Simulation summary

compound; space group; case; functional; calculated electronic band gap [eV]
ScHfPt6; P4/mmm; -; DFT-PBEsol; 0.00
Sr4Pt2Pd; R-3m; -; DFT-PBEsol; 0.00
Bi2Sb4S3Te6; Cm; ultrathin sheet, 1 layer; HISS; 1.06
MnGa12; Im-3; (001) slab, 3.7 Å film; DFT-HSE06; 0.00
Zr2N2ClI; Pmm2; -; BEEF-vdW; 1.38
Na2MgSnSe4; I-4; -; HISS; 3.06
Al8Si; I4/mmm; (101) slab, 10.8 Å film; DFT-PBEsol; 0.00
TiSiC2; P3m1; -; DFT-HSE06; 1.73
PdAu4Al; Amm2; (010) surface, 8.0 Å film; HISS+SOC; 0.00
Fe3Pd2Pt2Ni2; Cm; -; DFT-PBEsol; 0.00
CuIn; I4/m; -; DFT-r2SCAN; 0.00
ZrNiAuAl; P-3m1; (10-10) surface, 3.7 Å film; DFT-HSE06; 0.00
YHfP2; -; (11-20)-oriented film, about 8 Å thick (on the ordered crystal's own axes); DFT-HSE06; 0.00
SrZn2; P63/mmc; (10-10) slab, 15.0 Å film; HSE12s; 0.00
Ba2SrCa; R3m; -; DFT-HSE06; 0.00
Sc2In2GaN5; C2/m; -; r2SCAN+SOC; 1.89